{"formula": "amorphous 2:1:3 indium-gallium-zinc oxide", "case": "Zn atom (bonded to 5 O; 2.60 Å from the defect) at an O vacancy holding two H (charge 0; as two H on metals; the missing O was bonded to 1 In, 1 Ga and 2 Zn; nearest metals Ga at 1.9 Å, Zn at 2.1 Å, Zn at 2.1 Å, In at 2.4 Å and Zn at 3.3 Å)", "xc": "r2SCAN", "remark": "such values missed their lab check; a learned potential made the glass", "⁶⁷Zn NQCC (C_Q) [MHz]": 31.5, "EFG asymmetry parameter η": 0.79}
{"formula": "MoSi2", "case": "step along [1-10] on the (110) surface, C11b structure, unreconstructed, one layer high, from the vicinal (2 2 -1) surface with terraces 15.6 Å wide, third lowest-energy edge termination in PBEsol at midway chemical potentials, whose least coordinated atom is Mo with 5 neighbours, with 1 fewer Si atom per period than the crystal and its terraces would have, for the Si atom with 9 neighbours within 3.13 Å", "xc": "PBEsol", "z − z_bulk (z along the outward normal of the vicinal surface) [angstrom]": 0.12, "mean bond strain with respect to the bulk crystal [%]": 0.5}
{"formula": "gas-phase reaction AlMe2(SiH3) → AlMe2 + SiH3", "xc": "ωB97M-V//PBE0-D3(BJ)", "remark": "not checked against measurements", "bond dissociation enthalpy at 298 K [kJ mol⁻¹]": 300.8, "Gibbs free energy of reaction at 298 K and 1 bar [kJ mol⁻¹]": 262, "Gibbs free energy of reaction at 500 K and 1 bar [kJ mol⁻¹]": 234, "Gibbs free energy of reaction at 700 K and 1 bar [kJ mol⁻¹]": 207}
{"formula": "isolated neutral As–Pb atom pair", "case": "lowest electronic state found", "xc": "scalar-relativistic r2SCAN", "gap from the lowest to the next electron configuration found with the atoms 2.2 Å apart [eV]": 0.22}
{"formula": "reaction Mo(CH2CHCH2)Cp(CO)2* → Mo(CH2CCH2)Cp(CO)2* + H* on Mo(321)", "xc": "r2SCAN+rVV10//rev-vdW-DF2", "remark": "the same calculation in rev-vdW-DF2 missed its lab check; the barrier may be too low, as DFT didn't follow the whole path; the barrier may be far too high, as the path may not begin at the reactant's lowest pose", "barrier height from the adsorbed reactant to the transition state [eV]": 0.80, "transition-state energy referenced to the vapor-phase reactant [eV]": -5.55}
{"formula": "freestanding (001)-oriented tetragonal Hf0.5Zr0.5O2 (P42/nmc) thin film with a thickness of 3 cation layers", "case": "indexed on a 3.6 × 3.6 × 5.2 Å cell, Hf and Zr in alternate planes, bare", "xc": "one-shot HSE06 on r2SCAN+rVV10 orbitals and geometries", "remark": "not checked against measurements; the k-mesh can miss a band edge", "ionisation potential averaged over the two faces [eV]": 8.39, "E_vac − E_CBM averaged over both faces [eV]": 3.01, "theoretical bandgap energy (counting any surface states) [eV]": 5.38}
{"formula": "a-Ga2O3 with interstitial H", "case": "180-atom sample no. 4", "xc": "HSE06 (relaxed in HSE06) + transition-state theory with r2SCAN prefactors", "remark": "a learned potential made the glass; the activation energy is too high, to judge by measurements", "base-10 logarithm of the defect diffusivity in cm²/s at 100 °C, Fermi energy at the conduction band edge, with trapping at charge -1": -20.9, "base-10 logarithm of the defect diffusivity in cm²/s at 200 °C, Fermi energy at the conduction band edge, with trapping at charge -1": -16.8, "base-10 logarithm of the defect diffusivity in cm²/s at 300 °C, Fermi energy at the conduction band edge, with trapping at charge -1": -14.1, "base-10 logarithm of the defect diffusivity in cm²/s at 400 °C, Fermi energy at the conduction band edge, with trapping at charge -1": -12.2}
{"formula": "reaction Ir(C2H4)(Cp)* → Ir(C2H4)* + (Cp)* on Al/Ir-terminated IrAl(110)", "xc": "rev-vdW-DF2", "remark": "this method puts whole depositions too far uphill", "surface reaction energy ΔE, each adsorbate in its own cell [eV]": 0.20}
{"formula": "Cr adatom on a free-standing 1H-WSe2 monolayer containing a single top-layer Se vacancy", "case": "where it lands from above", "xc": "r2SCAN+rVV10", "net atomic charge of Cr from Bader analysis [e]": 0.66, "Hirshfeld spin moment of Cr [μB]": 4.02, "M_tot [μB]": 4, "d_min(Cr–W) [angstrom]": 2.71}
{"formula": "β-Si3N4(0001) with 6.0 NH2 and 6.0 NH per nm²", "case": "reaction N-Hf(NMe2)3* + NH3 → N-Hf(NH2)(NMe2)2* + HNMe2 (co-reactant's ligand exchange; following N-H* + Hf(NMe2)4 → N-Hf(NMe2)3* + HNMe2; the grafted Hf is bonded to one NH and one NH2 of the surface), 1.50 nm² cell", "xc": "transition-state theory on rev-vdW-DF2//r2SCAN+rVV10", "remark": "r2SCAN+rVV10 missed its lab check on barriers", "log10 of the rate in s⁻¹ per unoccupied site for gas-phase reactant at 1 Torr crossing the barrier at 100 °C": -0.3, "log10 of the rate in s⁻¹ per unoccupied site for gas-phase reactant at 1 Torr crossing the barrier at 200 °C": 0.2, "log10 of the rate in s⁻¹ per unoccupied site for gas-phase reactant at 1 Torr crossing the barrier at 300 °C": 0.6, "log10 of the rate in s⁻¹ per unoccupied site for gas-phase reactant at 1 Torr crossing the barrier at 400 °C": 0.8, "log10 of the rate constant in s⁻¹ from the adsorbed state at 100 °C": 2.8, "log10 of the rate constant in s⁻¹ from the adsorbed state at 200 °C": 4.9}
{"formula": "V_O near the a-Al2O3/a-InGaZn4O7 interface", "case": "0.2 Å into the amorphous InGaZn4O7 from interface 2, at a site bonded to 1 Al + 1 In + 1 Zn", "xc": "HSE06", "remark": "one site in one model", "total spin magnetization in charge state +2 [μB]": 0.00, "smallest Zn-In spacing across the vacancy for defect charge +2 [angstrom]": 3.83}
{"formula": "C on N's site in a stack of monoclinic ZrO2(010) between TiN(001) electrodes with 5.5 more O per nm²", "case": "in the electrode's outer plane at interface 1, at a site bonded to 5 Ti, 9.2×10¹³ per cm²", "xc": "PBEsol", "remark": "one site in one model; not checked against measurements", "defect formation energy at the Fermi energy of the electrode relative to graphite and N2 molecules [eV]": 2.49}
{"formula": "the reaction BH3* → BH2* + H* on Rh(211)", "xc": "harmonic transition-state theory on rev-vdW-DF2", "remark": "this method missed its lab check on barriers", "log10 k_fwd (s⁻¹) at 200 °C": 11.9, "log10 k_fwd (s⁻¹) at 300 °C": 12.2, "log10 k_fwd (s⁻¹) at 400 °C": 12.5, "log10 of the reverse rate constant in s⁻¹ at 300 °C, per site at unit coverages": 7.2, "reactive sticking coefficient at 300 °C (log10)": 0.0}
{"formula": "dissociation of adsorbed CH2CO into adsorbed CH2C and O on Ru(0001)", "xc": "rev-vdW-DF2", "C-O separation at the saddle point for the dissociating bond [angstrom]": 1.80, "imaginary frequency of the transition state (magnitude, rigid slab) [1/cm]": 527, "net adsorbate charge at the transition state from Bader analysis [e]": -0.99, "ΔZPE‡ (forward) [eV]": -0.06}
{"formula": "intermediate formed when TiCl4 undergoes gas-phase ligand exchange with Al(C2H5)3 to yield Ti(C2H5)Cl3 and Al(C2H5)2Cl", "case": "singlet, with both the old and the new bonds", "xc": "PBE0-D3(BJ)//ωB97X-D3(BJ)", "remark": "not checked against measurements", "H − H(separated reactants) at 298 K [kJ mol⁻¹]": -56.2}
{"formula": "Ta", "sg": "Im-3m, no. 229", "case": "suspended 0.44 nm diameter [110]-oriented nanowire, 4 atoms per repeat", "xc": "RPBE on rescaled r2SCAN geometries", "remark": "run without spin, though it may be magnetic", "density of states at the Fermi level [states/(eV atom)]": 1.30}
{"formula": "third transition state in the aqueous cleavage of the Si-O bond of Si(OH)3-OSiH3 (a cluster model of SiO2) by water", "case": "4 further explicit waters, in pure water, associative path; at this point: Si-O breaks", "xc": "B3LYP-D4/C-PCM", "r(Si–O_leaving) [angstrom]": 2.200, "absolute value of the imaginary frequency [1/cm]": 127}
{"formula": "hydroxylated α-Al2O3(0001) surface with 15.3 bridging OH groups per nm²", "case": "surface O atom (bonded to 2 Al, and to Al of the adsorbate; accepting an H bond from O; level with the adsorbate-free surface's top heavy atom; one of 2 alike) beside the adsorbed product of the step O-H* + O-AlMe(OiPr)* → (O)2Al(OiPr)* + CH4 (earlier: AlMe2(OiPr) monomer binds at O-H and loses Me as CH4), coverage 0.73 per nm²", "xc": "r2SCAN on r2SCAN+rVV10 geometries", "remark": "the product may have lower forms", "ground-state Bader charge of O [e]": -1.65, "O Bader charge (core-hole state, incl. hole charge) [e]": -0.93, "difference between the highest and lowest initial-state O 1s shifts of like atoms [eV]": 0.06}
{"formula": "gas-phase reaction AlH2I → AlH + HI", "xc": "PBE0-D3(BJ)", "remark": "not checked against measurements", "reaction enthalpy ΔH_r at T = 298 K [kJ mol⁻¹]": 268.3, "entropy change of the reaction at 298 K and 1 bar [J/(mol K)]": 121}
{"formula": "gaseous Mo(HCOO)F5", "xc": "ωB97X-D3(BJ)", "net dipole moment [D]": 1.16}
{"formula": "CH2NH adsorbed on Si-terminated ZrSi2(021) (axes c < a < b)", "xc": "rev-vdW-DF2", "closest C(ads)–Si(surf) contact [angstrom]": 1.96, "closest N(ads)–Si(surf) contact [angstrom]": 1.88, "closest N(ads)–Zr(surf) contact [angstrom]": 2.37, "d(C–H) in the adsorbate [angstrom]": 1.10, "d(C–N) in the adsorbate [angstrom]": 1.49, "d(N–H) in the adsorbate [angstrom]": 1.03}
{"formula": "gas-phase reaction CrO2(NH2)2 → CrO2(NH2) + NH2", "xc": "PBE0-D3(BJ)", "remark": "not checked against measurements", "bond dissociation enthalpy at 298 K [kJ mol⁻¹]": 251.3, "entropy change of the reaction at 298 K and 1 bar [J/(mol K)]": 161}
{"formula": "amorphous 10:1:1 indium-gallium-zinc oxide", "case": "O atom (bonded to 4 In at 2.11 to 2.30 Å) (the higher in coupling of 2 such), defect-free, quenched sample 3", "xc": "HSE06 on r2SCAN geometries", "remark": "such values missed their lab check; a learned potential made the glass", "¹⁷O C_Q [MHz]": 2.32}
{"formula": "HfCl4 adsorbed on α-cristobalite SiO2(101) with a mixed termination of 2.4 trimethylsiloxy and 2.4 OH nm⁻²", "case": "coverage 0.61 per nm², intact", "xc": "RPA@PBEsol//r2SCAN+rVV10", "remark": "not checked against measurements; distant slab atoms move, so it may depend on the cell's size; one of several forms of this termination", "adsorption energy, negative when adsorption is favourable [eV]": -0.68}
{"formula": "Ir(MeCp)(cod) adsorbed on Ir(111) precovered with 5.6 NH per nm²", "case": "1.61 nm² cell, cod: 1,5-cyclooctadiene", "xc": "RPBE//rev-vdW-DF2", "remark": "the same calculation in rev-vdW-DF2 missed its lab check on clean surfaces; the layer has a lower arrangement that the search missed; the search may have missed a lower arrangement of the layer", "surface binding energy of the adsorbate, E_b (negative if bound) [eV]": 0.35}
{"formula": "Al", "sg": "Fm-3m", "case": "under a constant hydrostatic tension of 2 GPa, in tension along [100], other stresses relaxed, stress and strain counted from the hydrostatic state", "xc": "r2SCAN", "remark": "past the first instability in r2SCAN", "ε_trans (⊥ load, ⊥ [010]) at ε_axial = +35% [%]": -4.1}
{"formula": "O-adsorbed Cu(100) (θ = 7.9 O/nm², initially adsorbate-free surface)", "case": "removal of one surface atom as Cu(g), 1.01 nm² cell", "xc": "RPBE//r2SCAN+rVV10", "remark": "not checked against measurements; an upper bound", "energy required for removal at the least strongly held site found, any ligands being taken from the surface [eV]": 2.74}
{"formula": "initially bare AlN(10-10), after adsorbing 3.2 HBr per nm²", "case": "removal of one surface atom as AlBr3(g), 0.93 nm² cell", "xc": "HSE06//r2SCAN+rVV10", "remark": "not checked against measurements; an upper bound", "energy required for removal at the least strongly held site found, any ligands being taken from the surface [eV]": 6.88}
{"formula": "a-C:H with 36 at.% H (modeled as C96H54)", "case": "one Kr atom, at one cell's bottleneck, in a ring of 17 C atoms, centred 1.51 Å from the nearest atom of the undisturbed glass, closest contact Kr to H 2.21 Å", "xc": "PBE0-D3(BJ) on r2SCAN+rVV10 geometries", "remark": "not checked against measurements; the glass is a bond-switching model", "permeation barrier (highest point on the lowest-barrier path through the glass, relative to the free gas) [eV]": 3.15, "activation energy for diffusion, from the most stable site to the top of the easiest path through the glass [eV]": 3.02}
{"formula": "a 5-layer stack of WS2 in AbA BcB CaC BcB CbC stacking", "case": "sites lettered from the bottom, anions in capitals", "xc": "r2SCAN+rVV10", "remark": "not checked against measurements", "site-averaged electrostatic potential difference φ_2 − φ_1 (layers indexed bottom to top) [mV]": -46.5, "interlayer electron transfer from layer 1 up to layer 2 [×10¹² cm⁻²]": 1.64, "site-averaged electrostatic potential difference φ_3 − φ_2 (layers indexed bottom to top) [mV]": -54.3, "interlayer electron transfer from layer 2 up to layer 3 [×10¹² cm⁻²]": 1.71, "site-averaged electrostatic potential difference φ_4 − φ_3 (layers indexed bottom to top) [mV]": 53.8, "interlayer electron transfer from layer 3 up to layer 4 [×10¹² cm⁻²]": -1.69}
{"formula": "the gas-phase reaction HCl + Si(OCH3)(OSiH3)3 → CH3OH + SiCl(OSiH3)3", "case": "second reactant: a molecular model of a methoxy group; surface modeled: silica", "xc": "ωB97M-V//ωB97X-D3(BJ)", "remark": "not checked against measurements", "enthalpy of activation at 298 K (singlet pathway, from separated reactants) [kJ mol⁻¹]": 64.7}
{"formula": "clean (110) surface of GaAs", "case": "C atom (bonded to 3 H and C) of intact adsorbed acetic acid, coverage 0.74 per nm²", "xc": "HSE06 ΔSCF on r2SCAN+rVV10 geometries", "remark": "not checked against measurements", "C 1s BE shift (reference: C attached to C and 3 H in AcOH vapor) [eV]": -0.70}